Computed values

We ran r2SCAN on a nearest-neighbor F_O–Mg_Hf pair in monoclinic HfO2 (space group P2_1/c) (charge -1, on the O site with 3 Hf at 2.04 to 2.14 Å, atom: Hf with 6 O at 2.03 to 2.22 Å and 1 F at 2.13 Å, 2.1 Å from the defect) and found that its Bader charge of Hf (ground state) is 2.65 e and its change in the Bader charge of Hf (from the perfect crystal) is 0.00 e.

We ran r2SCAN on a Zn atom (bonded to 4 O; 3.64 Å from the defect) at interstitial H (charge -1; as a hydroxyl; nearest metals Ga at 2.5 Å, Zn at 2.7 Å, In at 2.8 Å, Ga at 3.4 Å and Zn at 3.6 Å) in a-InGaZnO (In:Ga:Zn = 1:1:4) (remark: such values missed their lab check; a learned potential made the glass; metals trap two of the electrons, and in HSE06 such forms are almost never as stable as charge +1; includes a lasting rearrangement of the glass) and found that its quadrupole coupling C_Q of ⁶⁷Zn is -17.8 MHz and its field-gradient asymmetry η is 0.18.